DFT results

compound & case & theory & remark & surface stress along the cell's 5.08 Å edge (positive if tensile) [N/m] & surface stress perpendicular to the cell's 5.08 Å edge (positive if tensile) [N/m] & magnitude of the shear surface stress along the cell's 5.08 Å edge [N/m] \\
\hline
isolated slab with 4 metal-atom layers built from bulk P42/nmc ZrO$_2$ in the (110) orientation & orientation given for a 3.6 × 3.6 × 5.2 Å bulk cell, each surface carrying 2 adsorbed H$_2$O per 26 Å² & r2SCAN+rVV10 & not checked against measurements & -0.71 & 0.12 & 0.01 \\